First-principles data

[HSE06 ΔSCF on r2SCAN geometries] Ga₂O₃ with an amorphous structure, O atom (neighbours Ga at 1.84 Å (which has 4 O), Ga at 1.96 Å (5 O), Ga at 2.04 Å (4 O); 2.48 Å from the defect) at an O vacancy (charge 0; the missing O was bonded to 3 Ga; nearest metals Ga at 1.4 Å, Ga at 1.6 Å, Ga at 2.1 Å, Ga at 3.0 Å and Ga at 3.4 Å) (remark: not checked against measurements; a learned potential made the glass): O 1s core-level shift (CLS) from the mean O binding energy in the pristine film = -0.12 eV
[HSE06 ΔSCF on r2SCAN geometries] a-In–Ga–Zn–O with cation ratio In:Ga:Zn = 1:1:2, O atom (of a hydroxyl; neighbours Zn at 1.98 Å (which has 4 O), In at 2.19 Å (5 O), In at 2.53 Å (6 O); H at 0.970 Å; 0.97 Å from the defect) at interstitial H (charge +1; as a hydroxyl; nearest metals Zn at 2.3 Å, In at 2.6 Å, In at 2.8 Å, Ga at 2.8 Å and Zn at 3.3 Å) (remark: a learned potential made the glass; without the cell's charged background, about 0.2 eV higher per unit of positive charge): O 1s core-level shift (CLS) from the mean O binding energy in the pristine film = 1.95 eV
[HSE06 ΔSCF on r2SCAN+rVV10 geometries] CH₃-functionalized a-SiO₂ with 4.1 Si-CH₃ sites per nm², O atom (in C2H4O2; bonded to H and C; donating an H bond to O) of reacted acetic acid (turned into C3H7O2 (with CH3 from the slab, on Si)), surface coverage 0.69 nm⁻² (remark: not checked against measurements; one small patch, and a learned potential made the glass; other products may be lower): O 1s binding energy shift relative to O bonded to H and C in gas-phase AcOH = -2.95 eV
[r2SCAN ΔSCF on HSE06 geometries] Si(110)–SiO₂ interface, O atom (bonded to 2 Si at 1.63 to 1.64 Å with an angle of 141°; 1.6 Å from the defect's centre; 0.5 Å into the Si from the interface) at a Si vacancy (charge +1; spin moment 1 μB; 1.0 Å into the Si from the interface) in a stack (remark: atoms' shifts narrowly missed their lab check; one small model of the interface; the mean of any spin-split line; atoms move off their sites; includes this model's interface dipole): O 1s BE shift (reference: mean peak position inside the amorphous SiO₂, defect absent) = -0.24 eV
[HSE06 ΔSCF on r2SCAN geometries] amorphous GaZnO_x (Ga/Zn = 2/1), O atom (neighbours Ga at 1.79 Å (which has 4 O), Ga at 1.82 Å (5 O); 3.53 Å from the defect) at an O vacancy holding one H (charge -1; as H on metal; the missing O was bonded to 2 Ga and 2 Zn; nearest metals Ga at 1.1 Å, Ga at 1.7 Å, Zn at 2.5 Å, Ga at 3.2 Å and Zn at 3.4 Å) (remark: not checked against measurements; a learned potential made the glass; metals trap two of the electrons, and in HSE06 such forms are almost never as stable as charge +1; includes a lasting rearrangement of the glass; without the cell's charged background, about 0.2 eV higher per unit of positive charge): O 1s core-level shift (CLS) from the mean O binding energy in the pristine film = -1.03 eV
[HSE06 ΔSCF on r2SCAN geometries] InGaZnO₄ with an amorphous structure, O atom (of a hydroxyl; neighbours Zn at 2.08 Å (which has 4 O), In at 2.22 Å (6 O), Zn at 2.26 Å (5 O); H at 0.969 Å; 0.97 Å from the defect) at interstitial H (charge -1; as a hydroxyl; nearest metals Zn at 2.4 Å, Zn at 2.5 Å, In at 2.6 Å, Zn at 3.0 Å and Ga at 3.4 Å) (remark: a learned potential made the glass; metals trap two of the electrons, and in HSE06 such forms are almost never as stable as charge +1; without the cell's charged background, about 0.2 eV higher per unit of positive charge): O 1s core-level shift (CLS) from the mean O binding energy in the pristine film = 1.14 eV
[PBEsol ΔSCF on HSE06 geometries] SiO2 on the polar faces of GaN, O atom (bonded to 2 Si at 1.63 to 1.65 Å with an angle of 140°; 3.2 Å from the defect's centre; 2.3 Å into the amorphous SiO2 from the interface at the Ga face (0001) of GaN) at an O vacancy (charge 0; 4.4 Å into the amorphous SiO2 from the interface at the Ga face (0001) of GaN) in a stack (remark: atoms' shifts narrowly missed their lab check; one small model of the interface): O 1s BE shift (reference: mean peak position inside the amorphous SiO₂, defect absent) = -0.46 eV, initial-state contribution to the O 1s core-level shift relative to the mean line position inside defect-free amorphous SiO₂ = 0.06 eV, final-state contribution to the O 1s core-level shift relative to the mean line inside defect-free amorphous SiO₂ = -0.52 eV
[HSE06 ΔSCF on r2SCAN geometries] a-In–Ga–Zn–O with cation ratio In:Ga:Zn = 3:1:2, O atom (of a hydroxyl; neighbours In at 2.17 Å (which has 6 O), In at 2.19 Å (5 O); H at 0.981 Å; 0.98 Å from the defect) at interstitial H (charge -1; as a hydroxyl; nearest metals In at 2.6 Å, In at 2.7 Å, In at 3.0 Å, In at 3.0 Å and In at 3.1 Å) (remark: a learned potential made the glass; the structure isn't a minimum in HSE06; it may ionize in a larger cell; metals trap two of the electrons, and in HSE06 such forms are almost never as stable as charge +1; includes a lasting rearrangement of the glass; without the cell's charged background, about 0.2 eV higher per unit of positive charge): O 1s core-level shift (CLS) from the mean O binding energy in the pristine film = 1.07 eV
[HSE06 ΔSCF on r2SCAN geometries] In₂O₃ with an amorphous structure, O atom (neighbours In at 2.05 Å (which has 4 O), In at 2.14 Å (4 O), In at 2.24 Å (6 O), In at 2.51 Å (6 O); 1.92 Å from the defect) at an O vacancy holding one H (charge -1; as H on metal; the missing O was bonded to 3 In; nearest metals In at 1.8 Å, In at 1.9 Å, In at 2.2 Å, In at 3.5 Å and In at 3.5 Å) (remark: not checked against measurements; a learned potential made the glass; it may ionize in a larger cell; metals trap two of the electrons, and in HSE06 such forms are almost never as stable as charge +1; without the cell's charged background, about 0.2 eV higher per unit of positive charge): O 1s core-level shift (CLS) from the mean O binding energy in the pristine film = -0.34 eV
[LAK ΔSCF on r2SCAN geometries] amorphous InZnO_x (In/Zn = 1/5), O atom (of a hydroxyl; neighbours Zn at 1.98 Å (which has 4 O), Zn at 2.00 Å (4 O), Zn at 2.13 Å (4 O); H at 0.968 Å; 0.97 Å from the defect) at interstitial H (charge +1; as a hydroxyl; nearest metals Zn at 2.5 Å, Zn at 2.5 Å, Zn at 2.6 Å, Zn at 2.7 Å and Zn at 2.8 Å) (remark: a learned potential made the glass; includes a lasting rearrangement of the glass; without the cell's charged background, about 0.2 eV higher per unit of positive charge): O 1s core-level shift (CLS) from the mean O binding energy in the pristine film = 2.64 eV
[HSE06 ΔSCF] orthorhombic Hf0.5Zr0.5O2(100) on amorphous SiO2, O atom (bonded to 1 Si at 1.61 Å and 1 Hf at 2.10 Å with an angle of 128°; 4.9 Å from the defect's centre; 0.7 Å into the amorphous SiO2 from the interface) at an O vacancy (charge 0; 0.4 Å into the orthorhombic Hf0.5Zr0.5O2 from the interface) in a stack (remark: atoms' shifts narrowly missed their lab check; one small model of the interface; the alloy is an ordered stand-in; includes this model's interface dipole): core-level O 1s binding-energy shift (relative to the mean line inside the orthorhombic Hf0.5Zr0.5O2 without the defect) = -0.28 eV
[HSE06 ΔSCF on r2SCAN geometries] amorphous In-Ga-Zn oxide (In:Ga:Zn = 10:1:1), O atom (neighbours Zn at 1.94 Å (which has 4 O), In at 2.15 Å (4 O), In at 2.21 Å (5 O), In at 2.30 Å (5 O); 2.46 Å from the defect) at an O vacancy holding two H (charge 0; as two H on metals; the missing O was bonded to 3 In; nearest metals In at 1.7 Å, In at 2.3 Å, In at 2.3 Å, In at 3.1 Å and In at 3.6 Å) (remark: not checked against measurements; a learned potential made the glass): O 1s core-level shift (CLS) from the mean O binding energy in the pristine film = 0.38 eV
[HSE06 ΔSCF on r2SCAN geometries] a-In–Ga–Zn–O with cation ratio In:Ga:Zn = 1:2:1, O atom (of a hydroxyl; neighbours Ga at 1.85 Å (which has 4 O), In at 2.13 Å (5 O); H at 0.999 Å; 1.0 Å from the defect) at interstitial H (charge -1; as a hydroxyl; nearest metals Ga at 2.5 Å, Ga at 2.6 Å, Ga at 2.6 Å, In at 2.7 Å and Ga at 3.4 Å) (remark: a learned potential made the glass; metals trap two of the electrons, and in HSE06 such forms are almost never as stable as charge +1; includes a lasting rearrangement of the glass; without the cell's charged background, about 0.2 eV higher per unit of positive charge): O 1s core-level shift (CLS) from the mean O binding energy in the pristine film = 1.08 eV
[HSE06 ΔSCF] amorphous Al2O3 on amorphous In3GaZn2O8, O atom (bonded to 1 Al at 1.76 Å, 1 Ga at 1.99 Å and 1 In at 2.26 Å; 2.7 Å from the defect's centre; 0.6 Å into the amorphous In3GaZn2O8 from the interface) at an O vacancy (charge 0; 2.8 Å into the amorphous In3GaZn2O8 from the interface) in a stack (remark: atoms' shifts narrowly missed their lab check; one small model of the interface; includes a wider rearrangement of the stack; not converged with the cell's size): O 1s BE shift (reference: mean peak position inside the amorphous In₃GaZn₂O₈, defect absent) = 0.24 eV
[HSE06 ΔSCF on r2SCAN geometries] monoclinic HfO₂, Ti_{Hf}–Oᵢ center, charge +2, atom: O with 2 O at 1.46 to 1.49 Å, 1 Ti at 2.20 Å and 1 Hf at 2.70 Å, part of the defect (remark: such values missed their lab check): O 1s binding energy minus its site-averaged value in the defect-free lattice = 5.88 eV
[LAK ΔSCF on r2SCAN geometries] amorphous HfO2 between TiN(001) electrodes, O atom (bonded to 3 Hf at 1.95 to 2.19 Å; 2.3 Å from the defect's centre; 3.9 Å into the amorphous HfO2 from the electrode's outer plane) at interstitial O (1.7 Å into the amorphous HfO2 from the electrode's outer plane) in a stack (remark: atoms' shifts narrowly missed their lab check; one small model of the interface; the stack has a lower, rebuilt form; includes a wider rearrangement of the stack; atoms move off their sites; the shift's zero is unsure by a few tenths of an eV): O 1s binding energy shift with respect to the average in defect-free amorphous HfO₂ at 3–5.5 Å from the metal = -0.69 eV
[LAK ΔSCF on r2SCAN geometries] a-In–Ga–Zn–O with cation ratio In:Ga:Zn = 1:1:4, O atom (neighbours Zn at 1.96 Å (which has 4 O), In at 2.07 Å (5 O), In at 2.08 Å (5 O)), defect-free quenched configuration #4 (remark: not checked against measurements; a learned potential made the glass): O 1s core-level shift (CLS) from the mean O binding energy in the pristine film = -0.27 eV
[PBEsol ΔSCF on HSE06 geometries] amorphous Al₂O₃ capped with amorphous ZrO₂, O atom (bonded to 3 Al at 1.75 to 2.04 Å; 3.5 Å from the defect's centre; 3.3 Å into the amorphous Al2O3 from the interface) at interstitial H (charge -1; 2.0 Å into the amorphous Al2O3 from the interface) in a stack (remark: atoms' shifts narrowly missed their lab check; one small model of the interface; includes a wider rearrangement of the stack): O 1s binding energy shift with respect to the same atom without the defect = -0.24 eV, O 1s ΔBE, initial-state part (with defect minus without, same atom) = -0.29 eV, O 1s chemical shift due to final-state effects, relative to the same atom in the defect-free system = 0.05 eV
[r2SCAN ΔSCF on HSE06 geometries] HfO₂ on Si(110) with an interfacial SiO₂ layer, O atom (bonded to 2 Si at 1.61 Å with an angle of 132°; 2.6 Å into the amorphous SiO2 from the Si/SiO2 interface at the channel's lower face) in a stack (remark: atoms' shifts narrowly missed their lab check; one small model of the interface): ΔE_B(O 1s) relative to the average inside the amorphous SiO₂ on the upper channel face = -0.17 eV
[PBEsol ΔSCF on HSE06 geometries] layer of SiO₂ on top of Si₃N₄, O atom (bonded to 2 Si at 1.61 to 1.63 Å with an angle of 144°; 5.6 Å into the amorphous SiO2 from the interface) in a stack (remark: atoms' shifts narrowly missed their lab check; one small model of the interface): ΔE_B(O 1s) referenced to the average line position inside the a-SiO₂ layer = -0.03 eV, initial-state ΔBE(O 1s) vs. mean line in the a-SiO₂ interior = 0.03 eV, final-state contribution to the O 1s core-level shift relative to the mean line inside the amorphous SiO₂ = -0.06 eV
[r2SCAN ΔSCF on HSE06 geometries] overlayer of HfO₂ on (001)-oriented GaAs terminated by gallium atoms, O atom (bonded to 2 Ga at 1.90 Å and 1 Hf at 2.08 Å; at the interface) in a stack (remark: atoms' shifts narrowly missed their lab check; one small model of the interface): ΔE_B(O 1s) referenced to the average line position inside the a-HfO₂ layer = 0.34 eV
[r2SCAN ΔSCF] a-In–Ga–Zn–O with cation ratio In:Ga:Zn = 5:1:6, O atom (neighbours Zn at 1.95 Å (which has 4 O), Zn at 1.97 Å (4 O), Zn at 1.99 Å (4 O), Ga at 2.10 Å (4 O); 2.45 Å from the defect) at interstitial H (charge -1; as H on metal; nearest metals Ga at 1.6 Å, Ga at 2.4 Å, Zn at 2.4 Å, Zn at 2.9 Å and In at 3.2 Å) (remark: not checked against measurements; a learned potential made the glass; usually not the lowest form at this charge; without the cell's charged background, about 0.2 eV higher per unit of positive charge): O 1s core-level shift (CLS) from the mean O binding energy in the pristine film = 0.10 eV
[RPBE ΔSCF on r2SCAN+rVV10 geometries] p(2×1)-O/Mo(110) (0.5 ML, threefold hollow), O atom (in CHO2; bonded to C, and to 2 Mo of the surface) of reacted HCOOH (split into CHO2 (on Mo) and H (on O)), surface coverage 0.89 nm⁻² (remark: not checked against measurements; other products may be lower): O 1s CLS vs. C-bonded O in gas-phase HCOOH (WF of the adsorbate-free surface added) = -1.85 eV
[HSE06 ΔSCF on r2SCAN geometries] monoclinic ordered Hf₀.₅Zr₀.₅O₂ (Pc, No. 7), V_{Zr}–Hᵢ center, polar orthorhombic phase, Hf and Zr in alternate (001) planes, charge -1, atom: O with 1 H at 0.98 Å and 2 Hf at 2.09 to 2.15 Å, 1.0 Å from the defect (remark: such values missed their lab check): O 1s core-level shift relative to the same site in the perfect crystal = 1.33 eV, O 1s binding energy minus its site-averaged value in the defect-free lattice = 1.09 eV